Simulation summary

r²SCAN run on rhombohedral Al₆AsN₅ in R3, +1% biaxial strain in the (0001) plane finished: average volume per atom = 12.1 A^3/atom
r2SCAN+SOC run on rhombohedral gold gallium antimonide AuGa₄Sb in R3̄m finished: average volume per atom = 21.8 A^3/atom
HSEsol run on Ta3TiC2Si2 in P3m1 finished: average volume per atom = 13.1 A^3/atom
r²SCAN run on trigonal magnesium cadmium beryllium sulfide MgCdBe₂S₄ in P3m1 finished: average volume per atom = 19.0 A^3/atom
GGA-PBEsol run on monoclinic Rh-Co-Ni compound RhCo₂Ni₈ in C2/m finished: average volume per atom = 10.7 A^3/atom
rev-vdW-DF2 run on monoclinic C₄F₄N₄SSe₃Sn₄ in Pm, -0.75% biaxial strain in the (001) plane finished: average volume per atom = 20.3 A^3/atom
SevenNet-0 (machine-learned potential) run on VMoNi8 in P4/m finished: average volume per atom = 11.3 A^3/atom
rVV10 run on orthorhombic molybdenum trisulfide (MoS₃) in Cmcm finished: average volume per atom = 22.5 A^3/atom
rVV10 run on rhombohedral In₄SSeTe₂ in R3m, +2.25% biaxial strain in the (0001) plane finished: average volume per atom = 33.5 A^3/atom
GGA-PBEsol run on tetragonal Co-Cu-Al compound CoCuAl in I4mm, +0.75% uniaxial strain along [100] finished: average volume per atom = 11.6 A^3/atom
GGA-PBEsol run on rhombohedral Fe-Ni compound Fe₃Ni in R3̄m finished: average volume per atom = 11.0 A^3/atom
GGA-PBEsol run on tetragonal yttrium lutetium phosphide Y₄LuP₅ in I4/m finished: average volume per atom = 21.6 A^3/atom